Simulation summary

Formula & Symmetry & Functional & Result \\
\hline
CoIr$_2$Al$_3$ & P4/mmm & r²SCAN & largest local spin moment inside an integration sphere 0.74 μB \\
MnPt$_2$Cu$_3$ & Fddd & r²SCAN & largest local spin moment inside an integration sphere 3.88 μB \\
CuCd$_2$(PO$_4$)$_2$ & P$\bar{1}$ & r2SCAN+U & largest local spin moment inside an integration sphere 0.72 μB \\
Sr3GdSb3 & Cc & r2SCAN+rVV10 & largest local spin moment inside an integration sphere 7.08 μB; average spin splitting in the highest 1 eV of occupied states 0.013 eV; splitting between spin-up and spin-down bands averaged over the bottom 1 eV of empty states 0.021 eV; energy of the most stable non-altermagnetic spin configuration with respect to the most stable altermagnetic one 0.3 meV per magnetic atom \\